formula, symmetry, case, method, remark, result
β-Si₃N₄, -, "Re_Si, net spin 1 μB at charge -4 and 2 μB at charge -5, in a metastable form at charge -4", HSE, one charge is never the lowest (negative U); a lower electronic state was found; an unsure charge correction, transition level above valence band (-4/-5) 4.40 eV; transition level below conduction band (-4/-5) 1.37 eV
zincblende GeSi, "F4̄3m, No. 216", Ag_Ge, G0W0@r²SCAN + r²SCAN relaxation energies, less sure for a partly filled d or f shell; not converged with the cell's size; not checked against measurements, transition level above valence band (0/-1) 0.65 eV
substitutional Pb on the S site in freestanding 2H-WS₂ monolayer, -, -, r²SCAN+rVV10, such values missed their lab check, transition level above valence band (+2/+1) -0.68 eV; transition level below conduction band (+2/+1) 2.65 eV; transition level relative to the vacuum level (+2/+1) -6.63 eV; transition level above valence band (+1/0) 0.31 eV; transition level below conduction band (+1/0) 1.67 eV; transition level relative to the vacuum level (+1/0) -5.65 eV
GaAl7N8, Cm, "interstitial Ni, an ordered alloy", G0W0@r²SCAN + r²SCAN relaxation energies, a lower state may be missing; less sure for a partly filled d or f shell; the host's gap may be too narrow; not converged with the cell's size; not checked against measurements, transition level above valence band (+1/0) 2.97 eV
zincblende ZnSe, -, Ge_Zn, DD-RSH-CAM, a charge may not be stable, transition level above valence band (+2/+1) 1.51 eV; transition level below conduction band (+2/+1) 1.57 eV; transition level above valence band (+1/0) 1.71 eV; transition level below conduction band (+1/0) 1.37 eV
InGaZnO₄, "P2/m, No. 10", "W_In, with its cations ordered, on the In site with 6 O neighbours at a mean 2.19 Å, net spin 1 μB at charge +2 and 2 μB at charge +1", DD-r²SCAN, -, transition level above valence band (+2/+1) 3.06 eV; transition level below conduction band (+2/+1) 1.03 eV
A-La₂O₃, -, Cr_La, r²SCAN with HSE06 band edges, less sure for a partly filled d or f shell; r2SCAN misplaces the host's 4f levels; a charge may not be stable; the host's gap may be too narrow; this method missed its lab check, transition level above valence band (+1/0) 3.12 eV; transition level below conduction band (+1/0) 2.16 eV; transition level above valence band (0/-1) 3.18 eV; transition level below conduction band (0/-1) 2.10 eV; transition level above valence band (-1/-2) 4.68 eV; transition level below conduction band (-1/-2) 0.60 eV
alpha-quartz SiO₂, -, "F_O, net spin 1 μB at charge 0 and 0 μB at charge -1, in a metastable form at charge 0", HSE, one charge is never the lowest (negative U); it has rearranged away from the named sites, transition level above valence band (0/-1) 4.65 eV; transition level below conduction band (0/-1) 3.17 eV